- RhLiS2(10-10) (P-3m1), 12.4 Å thick film: DFT-LDA (remark: doubtful: it includes the strain energy of another functional's geometry) E_surf 1.10 J/m^2
- LiBa2AgP2 (P-6m2), (11-20) surface, 8.9 Å film: r2SCAN meta-GGA E_surf 0.77 J/m^2
- Rh5Pt2 (I4/mmm), (001) surface, 13.4 Å film: r2SCAN+SOC (remark: doubtful: it includes the strain energy of another functional's geometry) E_surf 1.84 J/m^2
- Pb4SnSTe4 (Cm), (010) surface, 6.9 Å film: HSE03 (remark: doubtful: it includes the strain energy of another functional's geometry) E_surf 0.36 J/m^2
- CrCo4 (I4/m), (001) surface, 6.9 Å film: DFT (PBEsol) (remark: doubtful) E_surf 3.14 J/m^2
- Sn4Ag3(001) (C2/m), 16.6 Å thick film: SevenNet-l3i5 (machine-learned potential) E_surf 0.48 J/m^2
- AlPd5Mg2(100) (Pbam), 13.5 Å thick film: r2SCAN meta-GGA E_surf 1.63 J/m^2
- MgYScAl (F-43m), (110) surface, 7.5 Å film: r2SCAN meta-GGA E_surf 1.21 J/m^2
- RuRh4Al5 (P4/mmm), (101) surface, 5.8 Å film: PET-OMAD-S (machine-learned potential) E_surf 2.73 J/m^2
- InCuTiMg(110) (P4mm), 8.5 Å thick film: PET-OMat-S (machine-learned potential) E_surf 1.04 J/m^2
- ordered Hf0.5Zr0.5Ag(110) (P4mm), 9.7 Å thick film: r2SCAN+SOC (remark: doubtful: it includes the strain energy of another functional's geometry) E_surf 1.68 J/m^2
- ordered Mg0.25Cd0.75Se0.25Te0.75(11-20) (P3m1), 4.5 Å thick film: DFT (PBEsol) E_surf 0.24 J/m^2
- TaInO3(010) (C2/m), 8.3 Å thick film: DFT (PBEsol) E_surf 0.84 J/m^2
- ZnAuYLa(110) (P4mm), 10.2 Å thick film: SCAN+rVV10 (remark: doubtful: it includes the strain energy of another functional's geometry) E_surf 1.10 J/m^2
- Al2AuZr2(100) (P4/mbm), 19.7 Å thick film: HISS+SOC (remark: doubtful: it includes the strain energy of another functional's geometry) E_surf 2.07 J/m^2
- Zn2HgS3(11-20) (P3m1), 9.7 Å thick film: Stillinger-Weber (force field) E_surf 0.95 J/m^2
- Ni2PtCo3(001) (I4_1/amd), 10.5 Å thick film: r2SCAN meta-GGA E_surf 2.58 J/m^2
- WLi2O4-IV(100) (C2/c), 9.8 Å thick film: r2SCAN meta-GGA E_surf 0.40 J/m^2
- SrIrCoO6 (P312), (11-20) surface, 5.1 Å film: PET-OMat-S (machine-learned potential) E_surf 0.66 J/m^2
- Mn2Ga5 (P4/mbm), (100) surface, 4.3 Å film: SevenNet-0 (machine-learned potential) E_surf 0.99 J/m^2
- ordered TlBr0.8I0.2(110) (C2/m), 8.9 Å thick film: r2SCAN meta-GGA E_surf 0.18 J/m^2
- Cu2Hf(11-20) (P6/mmm), 12.7 Å thick film: HSE03 (remark: doubtful: it includes the strain energy of another functional's geometry) E_surf 1.94 J/m^2
- Ba5Mg4Ga (P4/mmm), (101) surface, 8.1 Å film: r2SCAN+SOC (remark: doubtful: it includes the strain energy of another functional's geometry) E_surf 0.47 J/m^2
- Sc3O(11-20) (P6_322), 13.9 Å thick film: HSE12s (remark: doubtful: it includes the strain energy of another functional's geometry) E_surf 1.50 J/m^2
- Mn2B(010) (Fddd), 7.1 Å thick film: PET-OMat-S (machine-learned potential) E_surf 2.93 J/m^2
- SrZrPt2 (P4/mmm), (110) surface, 4.8 Å film: DFT (PBEsol) E_surf 0.97 J/m^2
- CdK2SbH(010) (P2_1/m), 9.6 Å thick film: DFT (PBEsol) E_surf 0.34 J/m^2
- PbMgS2(11-20) (R-3m), 3.9 Å thick film: r2SCAN+rVV10 E_surf 0.39 J/m^2
- Co5Fe(10-10) (P-62m), 3.7 Å thick film: MACE-MPA-0 (machine-learned potential) E_surf 2.57 J/m^2
- Ni4ZnAl (C2/m), (100) surface, 11.5 Å film: GAM (remark: doubtful: it includes the strain energy of another functional's geometry) E_surf 2.18 J/m^2
- Hf3SiC (Cmcm), (110) surface, 9.7 Å film: SevenNet-l3i5 (machine-learned potential) E_surf 1.84 J/m^2
- Mg5SSe4 (Immm), (010) surface, 8.1 Å film: DFT (PBEsol) E_surf 0.44 J/m^2